Simulation summary

CaLaY2Ru (P4/mmm), neutral vacancy on the La sublattice (VLa), periodic cell with 30 atoms by HSE06 => average DOS within approximately ±0.4 eV of the Fermi level 0.732 states/eV per atom
Sn7Ge4Si (P3m1), neutral Ge vacancy (site 3 of 4), 36-atom cell by LDA => average DOS within approximately ±0.4 eV of the Fermi level 0.224 states/eV per atom
Mg5Sb (Cmmm) by r²SCAN+rVV10 => average DOS within approximately ±0.4 eV of the Fermi level 0.370 states/eV per atom
lautite (CuAsS), Pb incorporated on the As sublattice (PbAs), sublattice concentration 1/16 by TM => average DOS within approximately ±0.4 eV of the Fermi level 0.164 states/eV per atom
anti-CdI2-type dititanium oxide (P-3m1) by revTPSS => average DOS within approximately ±0.4 eV of the Fermi level 0.402 states/eV per atom
Co5Ni3Si4 (Pm), Sb incorporated on the Si sublattice (SbSi) (site 4 of 4), sublattice concentration 1/8 by r²SCAN+rVV10 => average DOS within approximately ±0.4 eV of the Fermi level 0.760 states/eV per atom
Ba3Mg2Al7 (C2/m) by r²SCAN+rVV10 => average DOS within approximately ±0.4 eV of the Fermi level 0.413 states/eV per atom
AlB2-type scandium diboride by SCAN+rVV10 => average DOS within approximately ±0.4 eV of the Fermi level 0.275 states/eV per atom
TiV3C2AsP (Cm) by PBEsol (remark: doubtful: the average over energy may be far from the value at the Fermi level itself, and can even change the other way) => average DOS within approximately ±0.4 eV of the Fermi level 0.412 states/eV per atom
Sc5SbBi4 (Immm), neutral vacancy on the Sc sublattice (VSc) (site 1 of 3), periodic cell with 30 atoms by HSE06 => average DOS within approximately ±0.4 eV of the Fermi level 0.240 states/eV per atom
Ti2InN MAX phase, Pd incorporated on the In sublattice (PdIn), sublattice concentration 1/8 by SOGGA11 => average DOS within approximately ±0.4 eV of the Fermi level 0.561 states/eV per atom
Pd2AgZn (Fm-3m) by vdW-DF2 => average DOS within approximately ±0.4 eV of the Fermi level 0.277 states/eV per atom
SrPtPd2As (C2/m) by PBEsol => average DOS within approximately ±0.4 eV of the Fermi level 0.458 states/eV per atom
Mg2Pt6B (Fm-3m), neutral Mg vacancy, 36-atom cell by r²SCAN+D3(BJ)-ATM => average DOS within approximately ±0.4 eV of the Fermi level 0.544 states/eV per atom
CoCu4Al2 (R-3m) by LDA => average DOS within approximately ±0.4 eV of the Fermi level 0.549 states/eV per atom, spin polarization P close to the Fermi level -3.42 %, max. atomic spin moment ms 0.142 μ_B
MnAsS4, Ge substituting for As in a sheet, 1 in 6 by HISS => average DOS within approximately ±0.4 eV of the Fermi level 0.157 states/eV per atom, spin polarization P close to the Fermi level 20.59 %, net spin magnetic moment per cell 13.55 μ_B, max. atomic spin moment ms 3.385 μ_B